[r²SCAN shifted to the HSE06 gap] BiAu3O6 in C2/m: computed onset above band gap = 0.47 eV, onset of direct absorption at 10 per μm = 2.66 eV, direct absorption at 589 nm = 4.3 per μm, efficiency of an ideal solar cell 0.5 μm thick by direct absorption = 17.8 %
[r²SCAN+rVV10 shifted to the HSE06 gap] CsPuSnI6 in P312: computed onset above band gap = 0.10 eV, onset of direct absorption at 10 per μm = 4.37 eV, direct absorption at 589 nm = 0.00 per μm, efficiency of an ideal solar cell 0.5 μm thick by direct absorption = 8.2 %
[r²SCAN shifted to the HSE06 gap] Na2Ni3Se4 in Fmmm: computed onset above band gap = 0.60 eV, onset of direct absorption at 10 per μm = 2.11 eV, direct absorption at 589 nm = 10 per μm, efficiency of an ideal solar cell 0.5 μm thick by direct absorption = 17.1 %
[r²SCAN shifted to the HSE06 gap] NpTaO6 in C2/m: computed onset above band gap = 0.74 eV, onset of direct absorption at 10 per μm = 3.38 eV, direct absorption at 589 nm = 0.00 per μm, efficiency of an ideal solar cell 0.5 μm thick by direct absorption = 2.9 %
[r²SCAN+rVV10 shifted to the HSE06 gap] Ba3AlP3 in Pnma: computed onset above band gap = 0.39 eV, onset of direct absorption at 10 per μm = 2.41 eV, direct absorption at 589 nm = 6.0 per μm, efficiency of an ideal solar cell 0.5 μm thick by direct absorption = 22.1 %
[r²SCAN+U shifted to the HSE06 gap] CrTaNbO6 in P42nm: computed onset above band gap = 0.30 eV, onset of direct absorption at 10 per μm = 2.19 eV, direct absorption at 589 nm = 7.4 per μm, efficiency of an ideal solar cell 0.5 μm thick by direct absorption = 25.1 %
[r²SCAN+rVV10 shifted to the HSE06 gap] Ba2InSbO in P21/m: computed onset above band gap = 0.16 eV, onset of direct absorption at 10 per μm = 1.64 eV, direct absorption at 589 nm = 23 per μm, efficiency of an ideal solar cell 0.5 μm thick by direct absorption = 14.2 %
[r²SCAN+U shifted to the HSE06 gap] Co2O3F in Cmce: computed onset above band gap = 0.59 eV, onset of direct absorption at 10 per μm = 1.57 eV, direct absorption at 589 nm = 21 per μm, efficiency of an ideal solar cell 0.5 μm thick by direct absorption = 16.5 %